Calculated properties

* V3In (Pm-3n): vdW-DF-C09 lowest zone-centre optic mode frequency (negative when imaginary) 77.95 1/cm
* orthorhombic Zr2SeS (Imma): PET-OMat-S (machine-learned potential) lowest zone-centre optic mode frequency (negative when imaginary) 60.03 1/cm
* cubic NiAlSb (F-43m): PET-OMat-S (machine-learned potential) lowest zone-centre optic mode frequency (negative when imaginary) 194.2 1/cm
* α-quartz SiO2: PBEsol lowest zone-centre optic mode frequency (negative when imaginary) 121.5 1/cm, mean electronic dielectric constant ε∞ 2.481, directionally averaged long-wavelength refractive index 1.575, signed birefringence (nε − nω) 0.010; vs experiment: electronic permittivity = 2.4 (α-quartz), refractive index = 1.544 (quartz, at 589 nm, birefringent), size of the birefringence = 0.009 (quartz, approximate value)
* cubic CaZrO3 (Pm-3m), at the lattice parameters of CaGeO3: HSE06 lowest zone-centre optic mode frequency (negative when imaginary) -341.3 1/cm
* orthorhombic In4AlAs2Bi3 (Imm2): PBEsol lowest zone-centre optic mode frequency (negative when imaginary) 16.08 1/cm
* tetragonal LaLuCu2O2Te2 (P4mm): r²SCAN lowest zone-centre optic mode frequency (negative when imaginary) 36.18 1/cm, mean electronic dielectric constant ε∞ 8.292, directionally averaged long-wavelength refractive index 2.880
* orthorhombic Cs2AuAs (Cmcm): HSE06 lowest zone-centre optic mode frequency (negative when imaginary) 27.68 1/cm
* CSe (Pnma): rVV10 lowest zone-centre optic mode frequency (negative when imaginary) -60.96 1/cm
* 3R-MoS2, +1.5% [11-20] uniaxial strain: rev-vdW-DF2 lowest zone-centre optic mode frequency (negative when imaginary) 278.6 1/cm
* InGaNAs (R3m), -3% biaxial strain in the (0001) plane, other dimensions held: PBEsol lowest zone-centre optic mode frequency (negative when imaginary) 21.59 1/cm
* tetragonal Au2ZnSnTe4 (I-4): r²SCAN lowest zone-centre optic mode frequency (negative when imaginary) 19.11 1/cm